Simulation summary

dinickel silicide (Pnma, No. 62), (001)-oriented single crystal, current in the (001) plane at 90° to [010], completely diffuse boundary scattering at the surfaces by r2SCAN + a Boltzmann size-effect model (remark: not checked against measurements; its bulk resistivity comes from a calculation that missed its lab check) → film resistivity ρ at t = 5 nm, T = 295 K 25.6 μΩ·cm, film resistivity ρ at t = 10 nm, T = 295 K 21.4 μΩ·cm, film resistivity ρ at t = 20 nm, T = 295 K 19.2 μΩ·cm